Cl-terminated Si₀.₅Ge₀.₅(100)-(2×1) (one Cl per dimer atom), C atom (in C8H24HfN4; bonded to 3 H and N; C-N 1.48 Å; one of 2 alike) of reacted Hf(NMe2)4 (turned into C8H24ClHfN4 (with Cl from the slab, on Si)), coverage 0.82 per nm²; HSE06 ΔSCF on r2SCAN+rVV10 geometries (remark: its lab check passed, but had no case like this; one random arrangement of the alloy; other products may be lower); C 1s core ionization energy (relative to the vacuum level of the surface with no adsorbate, calibrated using one experimental peak): 290.64 eV
(2×1) Si(100) with Cl on every dimer atom, one each, etch step (*Si)2(*SiCl)SiCl + Br(g) → Si-Br-Si, with the radical bridging the two atoms whose bond has parted (Br• breaking the Si-Si dimer bond), 1.18 nm² cell; HSE06-D3(BJ)//r2SCAN+rVV10 (remark: this method missed its lab check on barriers; a barrierless path may exist; its electronic state is in doubt; other bonds change too; semilocal DFT tends to lower or remove radicals' barriers; the path was followed in a higher electronic state; the saddle covers only part of the step); reverse barrier: 0.97 eV
one F atom replacing one O atom in a-InGaZnO₄; DFT-HSE06 (remark: a learned potential made the glass; not checked against measurements; some of the neutral vacancies are shallow in r2SCAN, and may ionise in a larger cell); standard deviation over sites of the Fermi level, counted upwards from the conduction band minimum, at which the ion takes two electrons and parts into a neutral O vacancy and a distant ion (charge +1): 0.23 eV
unsaturated Ga bond with As_2O back-bonds near the interface of Al₂O₃ on cation-terminated In₀.₅Ga₀.₅As(001), 0.5 Å into the In0.5Ga0.5As from interface 2, the lower cation-terminated (001) face of In0.5Ga0.5As against Al2O3, total charge 0, reaction: Ga• + H2S → Ga-SH + H; RPBE (remark: one path at one site in one model; the released atom ends up bonded, not free; not checked against measurements); formation energy of the initial state from the neutral dangling bond and gas-phase H₂S: 0.79 eV; transition-state energy, ETS, with the bare neutral dangling bond and H₂S in the gas phase as the energy zero: 1.75 eV
hydroxylated hexagonal La2O3(0001), with 10.0 OH per nm², reaction O-H* + O-Zr(C5H5)(NMe2)2* → (O)2Zr(C5H5)(NMe2)* + HNMe2 (later ligand exchange; following O-H* + ZrCp(NMe2)3 → O-Zr(C5H5)(NMe2)2* + HNMe2; the grafted Zr is bonded to one O and one OH of the surface), 1.20 nm² cell; ωB97M-V//r2SCAN+rVV10 (remark: not checked against measurements; may be largely strain; other bonds change too); reaction energy including product desorption: 0.59 eV; E_rxn, adsorbed final state, no desorption: -0.18 eV; energy required to desorb the gaseous product: 0.77 eV
AlH3(N(CH3)3) adsorbed on Mo(110) precovered with 2.9 (CH3)3CN per nm², 1.75 nm² cell; rev-vdW-DF2 (remark: this method missed its lab check on clean surfaces; it may split as it lands); adsorption energy, with more negative values meaning stronger binding: -2.65 eV
the reaction TaHCp2* → TaH(Cp)* + (Cp)* on N-terminated ε-TaN(10-11); r2SCAN+rVV10//rev-vdW-DF2 (remark: the same calculation in rev-vdW-DF2 missed its lab check; an adsorbate's ring lies on the surface, and has nearly left its metal); activation energy from the adsorbed reactant: 0.63 eV
a-InGaO (In:Ga = 1:1), O atom (bonded to 1 In and 2 Ga; 3.41 Å from the defect) at an O vacancy (charge 0; the missing O was bonded to 3 Ga; nearest metals Ga at 1.4 Å, Ga at 1.9 Å, Ga at 2.3 Å, In at 3.4 Å and Ga at 3.7 Å); HSE06 on r2SCAN geometries (remark: such values missed their lab check; a learned potential made the glass); electric quadrupole coupling constant C_Q of the O-17 nucleus: 6.16 MHz